Simulation summary

Calculations on the CH3CCH* → CH3CC* + H* step on the Ni-terminated δ-Ni2Si(100) slab (axes b < a < c) with harmonic transition-state theory on RPBE//rev-vdW-DF2 yield a log₁₀ of the forward rate constant kf (s⁻¹) at 200 °C of 3.7, a log₁₀ of the forward rate constant kf (s⁻¹) at 300 °C of 5.4, a log₁₀ of the forward rate constant kf (s⁻¹) at 400 °C of 6.6, a lg(k_rev/s⁻¹) at 300 °C, site-normalised, unit coverages of 5.9 and a log10 of the probability of reaction per surface impingement from the gas at 300 °C of -2.5.
With harmonic transition-state theory on RPBE//rev-vdW-DF2, we obtain for AlH2(N(CH3)3)* → AlH2* + N(CH3)3* on the Ir(111) surface a log₁₀ of the forward rate constant kf (s⁻¹) at 200 °C of -1.8, a log₁₀ of the forward rate constant kf (s⁻¹) at 300 °C of 0.9 and a log₁₀ of the forward rate constant kf (s⁻¹) at 400 °C of 2.8.
With harmonic transition-state theory on rev-vdW-DF2, we obtain for the dissociation of adsorbed Mo(CH2CHCHCH2)3 into adsorbed Mo(CH2CHCHCH2)2(CH2CHCCH2) and H on Mo(110) (remark: this method missed its lab check on barriers) a log₁₀ of the forward rate constant kf (s⁻¹) at 200 °C of 9.4, a log₁₀ of the forward rate constant kf (s⁻¹) at 300 °C of 10.2, a log₁₀ of the forward rate constant kf (s⁻¹) at 400 °C of 10.7, a lg(k_rev/s⁻¹) at 300 °C, site-normalised, unit coverages of 3.7 and a log10 of the probability of reaction per surface impingement from the gas at 300 °C of 0.0.
With harmonic transition-state theory on optB88-vdW//rev-vdW-DF2, we obtain for the reaction CH4* → CH3* + H* on Si-terminated IrSi(011) (axes b < a < c) (remark: the same calculation in rev-vdW-DF2 missed its lab check on barriers) a log₁₀ of the forward rate constant kf (s⁻¹) at 200 °C of -1.5, a log₁₀ of the forward rate constant kf (s⁻¹) at 300 °C of 0.5, a log₁₀ of the forward rate constant kf (s⁻¹) at 400 °C of 2.0, a lg(k_rev/s⁻¹) at 300 °C, site-normalised, unit coverages of -0.5 and a log10 of the probability of reaction per surface impingement from the gas at 300 °C of -10.4.
With harmonic transition-state theory on optB88-vdW//rev-vdW-DF2, we obtain for the reaction MoF5* + SiCl3* → MoF4* + SiCl3F* on Si-terminated hexagonal MoSi2(10-11) (remark: the same calculation in rev-vdW-DF2 missed its lab check on barriers; the surface itself rearranges; further bonds break past the saddle) a log10 k_fwd (s⁻¹ per site, unit coverages) at 200 °C of -2.0, a log10 k_fwd (s⁻¹ per site, unit coverages) at 300 °C of 0.7, a log10 k_fwd (s⁻¹ per site, unit coverages) at 400 °C of 2.6 and a lg(k_rev/s⁻¹) at 300 °C, site-normalised, unit coverages of -2.5.
With harmonic transition-state theory on r²SCAN+rVV10//rev-vdW-DF2, we obtain for H loss from BH2N(C(CH3)(NCH3))(CH3)* to give BHN(C(CH3)(NCH3))(CH3)* + H* on the Ni(111) facet (remark: the same calculation in rev-vdW-DF2 missed its lab check on barriers) a log₁₀ of the forward rate constant kf (s⁻¹) at 200 °C of 10.5, a log₁₀ of the forward rate constant kf (s⁻¹) at 300 °C of 11.1, a log₁₀ of the forward rate constant kf (s⁻¹) at 400 °C of 11.5, a lg(k_rev/s⁻¹) at 300 °C, site-normalised, unit coverages of 10.8 and a log10 of the probability of reaction per surface impingement from the gas at 300 °C of 0.0.
Calculations on Al(N(CH3)2)F* → AlF* + N(CH3)2* on the Al/Ni-terminated NiAl(110) surface with harmonic transition-state theory on rev-vdW-DF2 (remark: this method missed its lab check on barriers) yield a log₁₀ of the forward rate constant kf (s⁻¹) at 200 °C of 1.6, a log₁₀ of the forward rate constant kf (s⁻¹) at 300 °C of 3.5, a log₁₀ of the forward rate constant kf (s⁻¹) at 400 °C of 4.8 and a lg(k_rev/s⁻¹) at 300 °C, site-normalised, unit coverages of 10.6.
Calculations on the bond-breaking step that turns adsorbed SiClF into adsorbed SiF plus chlorine adatom on Co/Si-terminated CoSi(100) with harmonic transition-state theory on optB88-vdW//rev-vdW-DF2 (remark: the same calculation in rev-vdW-DF2 missed its lab check on barriers; the saddle has no imaginary mode on a rigid slab) yield a log₁₀ of the forward rate constant kf (s⁻¹) at 200 °C of 8.8, a log₁₀ of the forward rate constant kf (s⁻¹) at 300 °C of 9.5, a log₁₀ of the forward rate constant kf (s⁻¹) at 400 °C of 10.0 and a lg(k_rev/s⁻¹) at 300 °C, site-normalised, unit coverages of 10.9.
Calculations on Mo(OH)* → MoO* + H* on the Si-terminated Mo5Si3(110) surface with harmonic transition-state theory on rev-vdW-DF2 (remark: this method missed its lab check on barriers; the barrier may be too low, as DFT didn't follow the whole path) yield a log₁₀ of the forward rate constant kf (s⁻¹) at 200 °C of 2.3, a log₁₀ of the forward rate constant kf (s⁻¹) at 300 °C of 4.1, a log₁₀ of the forward rate constant kf (s⁻¹) at 400 °C of 5.3 and a lg(k_rev/s⁻¹) at 300 °C, site-normalised, unit coverages of 1.9.
Calculations on the surface step CH3C(C)CHC(CH2)CH2* + O* → CH3C(C)CC(CH2)CH2* + OH* on the (10-15) face of ruthenium with harmonic transition-state theory on RPBE//rev-vdW-DF2 yield a log10 k_fwd (s⁻¹ per site, unit coverages) at 200 °C of -4.2, a log10 k_fwd (s⁻¹ per site, unit coverages) at 300 °C of -1.1, a log10 k_fwd (s⁻¹ per site, unit coverages) at 400 °C of 1.1 and a lg(k_rev/s⁻¹) at 300 °C, site-normalised, unit coverages of 1.9.
With harmonic transition-state theory on rev-vdW-DF2, we obtain for the reaction Rh(CH2CHCHCH)(Cp)* → Rh(Cp)* + CH2CHCHCH* on Rh(111) (remark: this method missed its lab check on barriers) a log₁₀ of the forward rate constant kf (s⁻¹) at 200 °C of 11.4, a log₁₀ of the forward rate constant kf (s⁻¹) at 300 °C of 11.6, a log₁₀ of the forward rate constant kf (s⁻¹) at 400 °C of 11.8 and a lg(k_rev/s⁻¹) at 300 °C, site-normalised, unit coverages of 11.2.
With harmonic transition-state theory on optB88-vdW//rev-vdW-DF2, we obtain for the reaction Mo(HN(CH3)2)(N(CH3)2)(NH2)* → Mo(N(CH3)2)(NH2)* + HN(CH3)2* on Mo/N-terminated β-Mo2N(001) (remark: the same calculation in rev-vdW-DF2 missed its lab check on barriers; only an estimate, as no saddle converged) a log₁₀ of the forward rate constant kf (s⁻¹) at 200 °C of 5.4, a log₁₀ of the forward rate constant kf (s⁻¹) at 300 °C of 6.9, a log₁₀ of the forward rate constant kf (s⁻¹) at 400 °C of 7.9 and a lg(k_rev/s⁻¹) at 300 °C, site-normalised, unit coverages of 4.8.